Computed values

According to DFT (PBEsol), Cu3SbTe4 in I-42m, #121 has a density of states within about 0.2 eV of the Fermi energy of 0.367 states/eV per atom.

At the HSEsol level, Zr6PdSe2 in P-62m, #189 shows a theoretical band gap of 0.00 eV.

At the PBEsol+SOC level, Co3AgCu2 in P3m1 shows a density of states within about 0.2 eV of the Fermi energy of 0.724 states/eV per atom, a highest spin magnetic moment among all atomic sites of 1.662 μB and a maximum absolute m_orb over all atomic sites of 0.091 μB.

According to r2SCAN meta-GGA, Sc3Zr3MnSb2 in P-62m, #189 has a magnetic moment per atom of 0.24 Bohr magnetons per atom.

At the r2SCAN meta-GGA level, CuIn2BiSe2 in I-4m2 shows a lattice constant a of 4.396 Å, a lattice parameter c of 17.92 Å, a density ρ of 6.331 g/cc and an average nearest-neighbor distance of 2.604 Å.

According to DFT (PBEsol), Fe2Pt5Ni3 in C2/m has a lattice constant a of 8.419 Å, a lattice constant b of 3.668 Å, a lattice parameter c of 8.492 Å, a density ρ of 16.00 g/cc, an average nearest-neighbor distance of 2.593 Å and a lattice parameter β (conventional cell) of 90.47 deg.

According to HSE06+D3, AsS2 in C2 has a theoretical band gap of 2.73 eV.

At the PET-OMat-S (machine-learned potential) level, Fe3Mn2Pt4Ni3 in P2/m, #10 (remark: not the ground state) shows a VRH shear modulus G of 73.41 GPa, a VRH-averaged elastic modulus E of 186.4 GPa, a Poisson's ratio from the Hill-averaged bulk and shear moduli of 0.269, a longitudinal sound velocity v_l (polycrystalline) of 4.251 km/s, an aggregate shear-wave velocity V_S of 2.389 km/s and a Debye temperature from elastic constants of 334.3 K.